Simulation summary

Calculations on the Rb-In-Al compound RbInAl2 (C2, #5) with r²SCAN yield a net moment of 0.0 μB per atom.